| Compound | Space group | Case | Functional | Remark | Result |
|---|---|---|---|---|---|
| LuHBr | R-3m, #166 | at the lattice parameters of LuHCl | HSE06+D3(BJ) | - | DOS within ~0.2 eV of E_F 0.090 states/eV per atom |
| TiNbC2 | Pmm2 | - | HSE06 hybrid DFT | without LO-TO splitting | highest optical phonon frequency at Γ 593 cm⁻¹ |
| Sr4Y3Sc5O16 | Pm, #6 | - | r2SCAN meta-GGA | - | calculated density 4.904 g/cm^3; mean nearest-neighbour distance 2.195 angstrom; a 9.860 angstrom; length of lattice vector b 3.273 angstrom; c lattice constant 11.52 angstrom; conventional-cell β 90.41 deg |
| SnGeHfO6 | P312, #149 | - | MACE-MPA-0+D3(BJ) (machine-learned potential) | without LO-TO splitting | highest optical phonon frequency at Γ 707 cm⁻¹ |
| NaIrTe2 | P-3m1, #164 | - | r²SCANh | - | calculated direct band gap 1.595 eV |
| Y2LuAlO | P4/mmm, #123 | at 15 GPa | GGA-PBEsol | without LO-TO splitting | highest optical phonon frequency at Γ 552 cm⁻¹ |
| ZrVRu2 | Fm-3m, #225 | - | r2SCAN meta-GGA | - | ΔE_f -0.39 eV atom⁻¹ |
| Sn3Se4TeS | Cm, #8 | - | HSE06 hybrid DFT | - | calculated direct band gap 1.383 eV |
| HfZn2 | P-3m1, #164 | - | optB86b-vdW | - | DOS within ~0.2 eV of E_F 0.379 states/eV per atom |
| ordered In0.25Al0.75P0.5Sb0.5 | Cm, #8 | (001)-plane biaxial strain: -2% | SevenNet-0 (machine-learned potential) | without LO-TO splitting | highest optical phonon frequency at Γ 413 cm⁻¹ |
| ordered MgSi0.5Ge0.5Se3 | R3, #146 | - | DFT-LDA | - | volume per atom 21.4 Å3/atom |
| NaTlCdS2 | C2/m, #12 | - | GGA-PBEsol | - | transverse elastic wave velocity in the polycrystal 1.573 km s⁻¹; Debye temperature from elastic constants 178.7 K |
| Ag2AlBTe3Se | P1, #1 | - | GGA-PBEsol | - | average distance from Te to the nearest atom 2.283 angstrom |
| LiSr2AsO | P4/mmm, #123 | - | WC | doubtful: it includes the strain energy of another functional's geometry | ΔE_f -1.70 eV atom⁻¹ |
| Y2CuAl | Fm-3m, #225 | - | r2SCAN meta-GGA | - | DOS within ~0.2 eV of E_F 0.667 states/eV per atom; mean carrier speed at the Fermi energy 3.220 10⁵ m/s |
| ScIrGa2 | Cmcm, #63 | uniaxial strain ∥ [010]: -3% | r2SCAN meta-GGA | - | volume per atom 16.6 Å3/atom |
| Ca3SnF2 | Cmcm, #63 | (001)-plane biaxial strain: +1.6% | GGA-PBEsol | doubtful | static dielectric constant 25.2 |
| Zr3FeZn2 | P4/mmm, #123 | - | GGA-PBEsol | - | minimum optical phonon frequency ω_min at the Γ point (imaginary modes negative) 68.10 cm⁻¹ |
| Ce6IrO12 | R-3, #148 | - | r2SCAN meta-GGA | - | total magnetic moment per atom 0.16 μB per atom |
| MoTiSi3C5 | P3m1, #156 | - | OFR2 | - | ΔE_f -0.02 eV atom⁻¹ |
| Ti2Si3C5 | R3m | - | r2SCAN meta-GGA | - | calculated E_g 1.22 eV |
| LaHfBiO6 | P312, #149 | - | r2SCAN meta-GGA | - | effective mass of electrons 0.60 m_0 |
| Zn3Hg2Te5 | R3m | - | r²SCAN+SOC | doubtful: the gap is so narrow that the bands may be inverted | effective mass of electrons 0.04 m_0 |
| ordered Ba0.5Ca0.5N2 | C2, #5 | - | r2SCAN meta-GGA | - | a 6.674 angstrom; length of lattice vector b 4.175 angstrom; c lattice constant 6.903 angstrom; calculated density 4.157 g/cm^3; mean nearest-neighbour distance 1.640 angstrom; conventional-cell β 104.1 deg |
| La2Al2S | C2/m, #12 | - | HISS | - | calculated E_g 0.00 eV |
| ordered Si0.625Ge0.375 | P-43m, #215 | - | OFR2 | doubtful: it includes the strain energy of another functional's geometry | mixing energy relative to Ge and Si in the Fd-3m structure 12.36 meV atom⁻¹ |
| CdHg2SeTe2 | P3m1 | - | GGA-PBEsol | - | bulk modulus B 44 GPa |
| Ta2PdAu3 | P4mm, #99 | - | HSE06 hybrid DFT | - | DOS within ~0.2 eV of E_F 0.393 states/eV per atom |
| α-WB | I41/amd | - | OFR2 | - | DOS within ~0.2 eV of E_F 0.295 states/eV per atom |
| ordered Sn0.5Si0.5O2 | Cmmm, #65 | at 15 GPa | rigid-ion Morse (force field) | - | volume per atom 9.6 Å3/atom |
| YPd2Al3 | P6/mmm, #191 | (10-10)-plane biaxial strain: +3% | HISS | - | minimum optical phonon frequency ω_min at the Γ point (imaginary modes negative) 117.8 cm⁻¹ |
| Mg2Cu | P63/mmc, #194 | - | DFT-LDA | - | DOS within ~0.2 eV of E_F 0.306 states/eV per atom |